{"formula": "amorphous form of InGaZnO₄", "case": "In atom (bonded to 5 O at 2.00 to 2.25 Å), sample 7, generated by quenching, no defect introduced", "xc": "HSE06 on r²SCAN geometries", "remark": "such values missed their lab check, which had only other elements; a learned potential made the glass; the sign means little, as η is near 1", "quadrupole coupling C_Q of ¹¹⁵In [MHz]": -154}
{"formula": "amorphous SiO₂ with 4.1 OH/nm²", "case": "reaction [C2H2N3]* + Mo(CO)6 → [C2H2N3]Mo(CO)5* + CO at a full inhibitor layer of 1,2,4-triazole (bound by triazole + OH* → C2H2N3* + H2O; 3.4 per nm²), less one molecule per cell,, surface cell area 1.45 nm²", "xc": "r²SCAN+rVV10", "remark": "not checked against measurements; one patch of a glass that a learned potential made; the slab has a lower form", "reaction energy (from the separated reactants to the adsorbed products) [eV]": -0.07, "reaction energy (from the separated reactants to the separated products) [eV]": 0.25}
{"formula": "c-silicon", "case": "substitutional Ti atom, charge -1, spin 1/2, about D2d symmetry, nucleus: Si with 3 Si at 2.33 to 2.34 Å and 1 Ti at 2.50 Å, 2.5 Å from the atom with the most spin, mean of 4 alike", "xc": "DFT-HSE06", "remark": "sensitive to the k-mesh", "net spin on the atom (in its Voronoi cell) [electrons]": 0.004, "net s spin on the atom (in its PAW sphere) [electrons]": -0.004, "net p spin on the atom (in its PAW sphere) [electrons]": -0.010, "net d spin on the atom (in its PAW sphere) [electrons]": 0.004}
{"formula": "the reaction Ti(NH3)Br3* → Ti(NH3)Br2* + Br* on N/Ti-terminated TiN(100)", "xc": "harmonic transition-state theory on r²SCAN+rVV10//rev-vdW-DF2", "remark": "the same calculation in rev-vdW-DF2 missed its lab check on barriers", "log10 of the forward rate constant in s⁻¹ (200 °C)": 4.1, "log10 of the forward rate constant in s⁻¹ (300 °C)": 5.8, "log10 of the forward rate constant in s⁻¹ (400 °C)": 6.9, "log10 of the backward rate constant in s⁻¹ (300 °C, per site at unit coverages)": 11.3}
{"formula": "amorphous Si3N4 with 4.3 NH2 and 4.3 NH per nm²", "case": "reaction N-H* + Ge2H6 → N-GeH2(GeH3)* + H2, 1.16 nm² cell, gas at 10 Pa", "xc": "transition-state theory on r²SCAN+rVV10", "remark": "this method missed its lab check on sticking probabilities; its edge-sharing tetrahedra may be unusually reactive; one patch of a glass that a learned potential made; the slab has a lower form; with estimated vibrations", "log10 of the net rate per site in s⁻¹, ignoring competing reactions (150 °C)": -16.3, "log10 of the net rate per site in s⁻¹, ignoring competing reactions (250 °C)": -13.0, "log10 of the net rate per site in s⁻¹, ignoring competing reactions (350 °C)": -10.8, "log10 of the net rate per site in s⁻¹, ignoring competing reactions (450 °C)": -9.1}
{"formula": "oxygen vacancy (V_O) in amorphous indium zinc oxide with In:Zn = 1:2", "case": "sample #2, 156 atoms", "xc": "r²SCAN + transition-state theory", "remark": "a learned potential made the glass; not checked against measurements; corrected for the glass's own relaxation", "activation energy of the defect's diffusivity (charge +2, 100 to 400 °C) [eV]": 1.30, "log10 of the diffusivity's Arrhenius prefactor in cm²/s (charge +2, 100 to 400 °C)": 0.2}
{"formula": "H impurity at the hcp Ru (112̄1)[11̄00] symmetric tilt GB", "case": "interstitial dopant, areal concentration 1.19×10¹⁸ m⁻²", "xc": "DFT-r2SCAN", "remark": "the solute's site lies off the boundary plane", "shortest H-Ru distance [Å]": 1.85, "Bader charge of the H solute [e]": -0.22, "expansion normal to the boundary, relative to the clean one [Å]": 0.02}
{"formula": "m-hafnium oxide", "case": "Hf-site Pd, spin-polarized, total moment 0 μB at charge state 0 and 1 μB at charge state -1", "xc": "HISS", "remark": "the host also self-traps holes; such barriers missed their lab check, and real ones can be far lower", "classical capture barrier from the configuration-coordinate curves (hole capture at charge -1) [eV]": 0.42, "Marcus capture barrier (hole capture at charge -1) [eV]": 0.32}
{"formula": "clean C54-TiSi₂(001) surface", "case": "reaction HfCp2Cl2 → Hf(C5H5)Cl2* + C5H5* (with further changes of bonds; HfCp2Cl2 = dichlorobis(cyclopentadienyl)hafnium), surface cell area 1.57 nm²", "xc": "rev-vdW-DF2//r²SCAN+rVV10", "remark": "r2SCAN+rVV10 missed its lab check on barriers; a higher saddle may lie on the way; other bonds change too; the saddle may be that of another motion; the slab has a lower form", "transition-state energy (relative to the separated reactants) [eV]": -2.35, "largest barrier from a minimum on the path itself [eV]": 0.02}
{"formula": "Y-doped antipolar orthorhombic Pbca ZrO₂ with 6.25% Y on the cation sites and 1.56% charge-compensating O vacancies on the O sites", "case": "in-plane cell vectors of the polar phase's (111) plane scaled by -3% biaxial strain, own orientation of lowest energy, one special quasi-random Zr₃₀Y₂O₆₃ cell", "xc": "HSE06 on r²SCAN+rVV10 geometries", "remark": "not checked against measurements", "highest filled level relative to the polar Pca21 film's (aligned at the anions) [eV]": -0.09, "lowest empty level relative to the polar Pca21 film's (aligned at the anions) [eV]": -0.16}
{"formula": "alpha-alumina", "sg": "R3̄c", "case": "defect pair of Al-site C and Al-site Ca, charge state -2, C1 symmetry", "xc": "DFT-r2SCAN", "bond length C-O (the shortest at the defect) [Å]": 1.308, "net spin moment [μB]": 0}
{"formula": "Al(CH3CH(CH2)CH3)2(CH2CHCH2) adsorbed on Al/Rh-terminated RhAl(110)", "xc": "r²SCAN+rVV10//rev-vdW-DF2", "remark": "the same calculation in rev-vdW-DF2 missed its lab check; a bond is so stretched that an adsorbate may be little more than its pieces", "adsorption energy (negative if bound) [eV]": -2.96, "formation energy (against Al(s), CH4(g) and H2(g)) [eV]": 6.49}